As_Se in free-standing monolayer InSe was studied in HSE06 hybrid DFT (remark: a charge is only barely stable; such values missed their lab check), where its (0/+) donor level above the valence band equals 0.00 eV, its (0/+) donor level below the conduction band equals 2.27 eV and its ε(+1/0) vs. vacuum equals -6.43 eV.

N in an interstitial position (N_i) in Co (cobalt) (Fm-3m, no. 225) (ferromagnetic, energetically preferred site, N with 6 Co neighbors, N referenced to gas-phase N2) was studied in RPBE (remark: this method missed its lab check on heats of solution), where its heat of solution without zero-point correction equals 0.71 eV and its zero-point-corrected energy of solution ΔE_sol equals 0.74 eV.